DFT results

At the DFT (PBEsol) level, polar orthorhombic ZrO2 with Ge substituting for 6.25% of the cations (single-domain (111) epitaxial film at 0% in-plane biaxial strain, single Zr30Ge2O64 SQS, 1 ∥ long axis, 3 ∥ polarization defined relative to the fluorite phase) (remark: not checked against measurements) shows an elastic stiffness constant C11 of 304 GPa, an elastic stiffness constant C22 of 359 GPa, an elastic stiffness constant C33 of 365 GPa, an elastic stiffness constant C23 of 128 GPa, an elastic stiffness constant C13 of 99 GPa and an elastic stiffness constant C12 of 120 GPa.

According to r²SCAN+rVV10, the removal of one surface atom as H2O(g) on amorphous InGaZnO4 with 3.4 HBr nm⁻² adsorbed on the clean surface (simulation cell with a 1.16 nm² cross-section parallel to the surface) (remark: not checked against measurements; a rebuilt layer, which a real surface needn't reach; an upper bound; one patch of a glass that a learned potential made) has a lowest removal energy found among the sites, with any ligands supplied by the surface of 2.03 eV.

At the transition-state theory on r²SCAN+rVV10 level, the reaction Hf(NMe2)4 → Hf(NMe2)3* + NMe2* (Hf(NMe2)4 = tetrakis(dimethylamido)hafnium) at a full inhibitor layer of hexanethiol (bound by HexSH → C6H13S* + ½ H2; 6.1 per nm²), less one molecule per cell, on clean W(110) surface (A = 1.48 nm², P = 10 Pa) (remark: not checked against measurements; from a constrained structure, not a true saddle; the final products' energy is unknown; the reference layer relaxed to a lower form; with estimated vibrations) shows a log10(net TOF / s⁻¹) at 150 °C, without competing reactions of -79.8, a log10(net TOF / s⁻¹) at 250 °C, without competing reactions of -65.9 and a log10(net TOF / s⁻¹) at 350 °C, without competing reactions of -56.5.

At the a collision-limit estimate on ωB97M(2)//PBE0-D3(BJ) level, the gas-phase reaction AsMe2(iPr) → AsMe2 + iPr (remark: not checked against measurements) shows a log₁₀ of the upper-bound high-pressure-limit rate coefficient in s⁻¹ at 200 °C of -8.7, a log₁₀ of the upper-bound high-pressure-limit rate coefficient in s⁻¹ at 300 °C of -3.7 and a log₁₀ of the upper-bound high-pressure-limit rate coefficient in s⁻¹ at 400 °C of -0.2.

At the B2GP-PLYP-D3(BJ)//ωB97X-D3(BJ) level, gaseous GeH (name: germylidyne radical) (remark: not checked against measurements) shows an ionisation energy (vertical) of 7.73 eV, an adiabatic IP of 7.73 eV, a vertical electron affinity (VEA) of 1.06 eV, an adiabatic electron affinity E_ea of 1.08 eV and a vertical electron detachment energy of the anion of 1.07 eV.

At the r²SCAN+rVV10 level, an isolated Ir adatom on TiN(111) with F adsorbed at full coverage on the would-be N sites of the next layer (allowing chemical reaction with the surface) (remark: this method missed its lab check; it reacts with the surface, and a lower structure may well be missing; an idealized termination) shows an energy required to remove the adatom from the surface to vacuum as a free atom of 4.81 eV.

At the HSE06 hybrid DFT level, Si on C's site near the interface of SiO2 on the polar faces of 4H-SiC (5.8 Å into the 4H-SiC from interface 2, the C face, (000-1), of 4H-SiC against SiO2, at a site bonded to 4 Si) (remark: one site in one model; this method missed its lab check) shows a +1/0 trap level above the valence band edge of 4H-SiC of 0.33 eV, a (+1/0) level below E_C of 4H-SiC of 2.81 eV, a thermodynamic charge-state transition energy (+1/0) measured from the valence band top of amorphous SiO2 of 2.77 eV and an E_CBM(a-SiO2) − ε(+1/0) of 4.70 eV.

According to transition-state theory on r²SCAN+rVV10, the reaction O-H* + AlMe2(OiPr) → O-AlMe2* + iPrOH (AlMe2(OiPr) = isopropoxodimethylaluminium) on a-HfO2 with an OH site density of 6.7 sites/nm² (A = 1.19 nm², P = 10 Pa) (remark: not checked against measurements; one patch of a glass that a learned potential made) has an Arrhenius activation energy for desorption of the gaseous product at 250 °C of 0.57 eV, a log10 of the frequency factor for desorption of the gaseous product in s⁻¹ at 250 °C of 18.0 and a log10 of the rate coefficient for desorption of the gaseous product in s⁻¹ at 250 °C of 12.6.

At the optB88-vdW//rev-vdW-DF2 level, the reaction PhEt* → cyclo[C(CHCH3)CHCHCHCHCH]* + H* on Ru(0001) (PhEt: ethylbenzene) (remark: not checked against measurements) shows a reaction energy E_rxn, non-interacting separate adsorbates of -0.54 eV.

At the PBEsol on r²SCAN+rVV10 geometries level, an m-Hf0.5Zr0.5O2 (001) slab in vacuum (P21/c, 6 cation layers) (alternate-plane Hf/Zr ordering, ε_biaxial = +1.5%, bare surfaces) (remark: not checked against measurements) shows a surface formation energy (mean of both faces, relative to the equally strained crystal) of 1.65 J m-2, an energy relative to the unstrained bulk monoclinic (P21/c) phase of 492.1 meV per cation, an excess energy of the equally strained parent bulk over the zero-strain bulk monoclinic polymorph (P21/c) of 22.3 meV per cation and an unsigned vacuum potential jump ΔV_vac between opposite faces of 0.08 eV.

According to PBE0-D3(BJ)//ωB97X-D3(BJ), gaseous CuCl(OH) (name: chloro(hydroxo)copper) (remark: not checked against measurements; the double hybrid and the other functionals disagree) has a vertical electron affinity (VEA) of 3.04 eV, an adiabatic electron affinity E_ea of 3.12 eV and a vertical electron detachment energy of the anion of 3.31 eV.

According to HSE06 on r²SCAN geometries, a Zn atom (neighbours O at 1.90, 1.91, 2.07 and 2.42 Å; nearest metal Zn at 2.85 Å; 2.22 Å from the defect) at an O vacancy (charge +1; the missing O was bonded to 1 In, 1 Ga and 2 Zn; nearest metals Ga at 1.9 Å, Zn at 2.2 Å, Zn at 2.2 Å, In at 2.9 Å and Ga at 3.2 Å) in amorphous In-Ga-Zn oxide (In:Ga:Zn = 4:2:3) (remark: not checked against measurements; a learned potential made the glass; the isotropic part lacks core polarization; this form is never the stable one in HSE06) has an isotropic ⁶⁷Zn hyperfine coupling constant of 46.9 MHz, a smallest-magnitude principal component of the zinc-67 hyperfine interaction of 42.1 MHz, a principal ⁶⁷Zn HFCC (middle in magnitude) of 42.7 MHz and a largest-magnitude principal value of the ⁶⁷Zn hyperfine tensor of 55.9 MHz.

At the r2SCAN meta-GGA level, TiSi2 (Fddd) (C54 structure, axes b < a < c, in uniaxial strain normal to (100), lateral lattice held) shows a normal stress σ along the in-plane [010] direction at the highest point of the stress-strain curve (σ > 0 in tension) of 2.38 GPa, a normal stress σ acting in the plane at 90° to [010], at the highest point of the stress-strain curve (σ > 0 in tension) of 1.43 GPa, a smallest titanium–silicon separation at maximum stress between atoms that were neighbours at zero strain of 2.59 Å, a largest separation of initially neighbouring titanium and silicon atoms at the highest stress reached of 3.16 Å, a minimum Si–Si distance at maximum stress among atoms that are neighbors in the unstrained crystal of 2.5 Å and a longest Si–Si bond length at peak stress (bonds as defined in the unstrained crystal) of 2.95 Å.

At the transition-state theory on optB88-vdW//r²SCAN+rVV10 level, the reaction Ru(tmm)(CO)3 → Ru(tmm)(CO)2* + CO (Ru(tmm)(CO)3 = tricarbonyl(trimethylenemethane)ruthenium) on amorphous Al2O3 bearing 7.2 fluorine atoms per square nanometer (A = 1.11 nm², P = 10 Pa) (remark: r2SCAN+rVV10 missed its lab check on sticking probabilities; one patch of a glass that a learned potential made; the slab has a lower form) shows an Arrhenius activation energy of the reaction from the adsorbed state at 250 °C of 1.57 eV, a log10 of the rate constant from the adsorbed state in s⁻¹ at 250 °C of -2.2, a log10 of the backward rate constant (s⁻¹) at 250 °C of 10.8 and a log10 of the reaction probability per surface collision at 250 °C of -9.3.

According to rev-vdW-DF2, cyclo[C(CH2CH3)CH2CH2CH2CHCH]_ads → cyclo[C(CH2CH3)CH2CH2CHCHCH]_ads + H_ads at the molybdenum (321) surface has a C-H bond length in the transition state (breaking bond) of 1.52 Å, an abs(ν_imag) at the TS, rigid slab of 897 cm^-1, a net charge on the adsorbate at the saddle point (Bader partitioning) of -1.01 e and a ΔZPE‡ (forward) of -0.18 eV.

According to HSE06-D3(BJ)//r²SCAN+rVV10 with a ωB97M-V cluster correction, the etch step (*Si)GeCl3 → *SiCl + GeCl2(g) (GeCl2 leaving; once the site has reacted with 2 Cl2) on Si0.5Ge0.5(100)-(2×1) surface, each dimer atom capped by one Cl (1.22 nm² cell, Ge site starting with 2.17, 2.17 and 2.17 Å bonds to Cl and one 2.52 Å bond to Si) (remark: r2SCAN+rVV10 missed its lab check on desorption; includes the strain of a crowded layer; one random arrangement of the alloy) has an energy change of reaction through to fully separated products of -0.31 eV and an energy of the desorbed gaseous product relative to its adsorbed state of 0.45 eV.

According to PBE0-D3(BJ)//ωB97X-D3(BJ), the dissociative (e,2e) reaction of gas-phase TaF3Cl leading to neutral TaF3 and the Cl⁺ ion (remark: not checked against measurements) has a 0 K thermochemical threshold energy of 17.22 eV.

According to r2SCAN meta-GGA, S segregant at the Al-terminated Ir(111)/α-Al2O3(0001) coincidence interface (solute substitution for Ir at a distance of 2.7 Å from the interface plane, one solute per 0.77 nm², 3:1 surface-cell coincidence, 30° rotation, strain on Al2O3 -1.1% and -1.1%) (remark: not checked against measurements; an idealized interface, with no sites tried inside the Al2O3; the cell's two interfaces act on each other across the thin layer) has an impurity segregation energy with respect to the substitutional position in bulk Ir (negative = attractive) of -0.41 eV.

According to HSE06 ΔSCF on r²SCAN+rVV10 geometries, a C atom (in C2H6In; bonded to 3 H and In; one of 2 alike) of reacted InMe3 (split into C2H6In (on As) and CH3 (on Ga)) on bare, unpassivated (110) GaAs (θ = 0.74 nm⁻²) (remark: its lab check passed, but had no case like this; other products may be lower) has an E_B(C 1s) (adsorbate-free surface E_vac = 0, calibrated to one experimental line) of 288.59 eV.

According to transition-state theory on HSE06-D3(BJ)//r²SCAN+rVV10, the reaction O-H* + MoO2Cl2 → O-MoO2Cl* + HCl at a full inhibitor layer of trimethoxy(phenyl)silane (bound by SiPh(OMe)3 + H* → SiC8H11O2* + CH4O; 2.1 per nm²), less one molecule per cell, on a-SiO2 with an OH site density of 4.1 sites/nm² (A = 1.45 nm², P = 10 Pa) (remark: not checked against measurements; one patch of a glass that a learned potential made; the reference layer relaxed to a lower form; the slab has a lower form; with estimated vibrations) has a log10(net TOF / s⁻¹) at 250 °C, without competing reactions of 0.8, a log10(net TOF / s⁻¹) at 400 °C, without competing reactions of 0.5 and a log10(net TOF / s⁻¹) at 550 °C, without competing reactions of 0.3.

At the HSE06 (partly with r²SCAN force constants) + T-matrix and Boltzmann transport level, phosphorus replacing gallium (P_Ga) in α-gallium sesquioxide (q = +2, w/o free-carrier scattering, directional avg.) (remark: the same calculation in r2SCAN missed its lab check on dopants that give free carriers; the defect's scattering is probably a little low) shows a phonon thermal conductivity at 300 K and a defect density of 1 × 10¹⁷ cm⁻³ of 14.7 W/mK, a phonon heat conductivity for 1 × 10¹⁸ defects per cubic centimetre at 300 K of 14.7 W/mK, a κ_lat(300 K) at a defect concentration of 1×10¹⁹ cm⁻³ of 14.5 W/mK, a 300 K lattice thermal conductivity at a defect density of 1E20 cm-3 of 13.4 W/mK and a lattice thermal conductivity (LTC) with 1 × 10^21 defects/cm^3 at T = 300 K of 9.25 W/mK.

At the LC-ωPBE-D3(BJ)/SMD//B3LYP-D4 level, the HF-promoted aqueous hydrolysis of the Si-Si bond of Si(OH)3-SiH3 (Si cluster model) (with 3 extra explicit water molecules and 1 M etchant, via an associative route) (remark: this method missed its lab check; the change with temperature is unreliable) shows a log10 of the Eyring rate constant per bond (s⁻¹) at 80 °C and 1 M etchant of -6.5.

According to r²SCAN+rVV10, wurtzite AlN with Ga on 4.17% of the cation sites and Y on 4.17% of the cation sites (stress-free, one quasi-random Al44Ga2Y2N48 cell) has a mean Bader net atomic charge on aluminum of 2.50 e, a mean Bader net atomic charge on gallium of 1.64 e, a mean Bader net atomic charge on yttrium of 1.97 e and a mean Bader net atomic charge on nitrogen of -2.44 e.

According to LC-ωPBE-D3(BJ)/SMD//B3LYP-D4, the aqueous reaction H3PO4 + GeH2(GeH3)2 → P(O)(OH)2(OGeH2GeH3) + GeH4 (undissociated molecules at 1 mol/L in pure water, no explicit solvent) (remark: checked against only a few measurements) has a reaction Gibbs energy Δ_rG at 25 °C of -5.1 kJ mol⁻¹.